Tl2SrS2 in R-3m by optB86b-vdW → formation energy -1.1 eV/atom
hexagonal V4AlGeC2 in P-6m2 by r²SCAN → density 5.77 g/cm³, energy above competing phases 4 meV/atom, cohesive energy 5.73 eV/atom, states at Fermi level 0.42 per eV per atom